Calculated properties

Crystal, Symmetry, Theory, "Top of the phonon bands (216-site supercell, without LO-TO splitting) [cm-1]"
zinc-blende GaSb, F-43m, r²SCAN, 232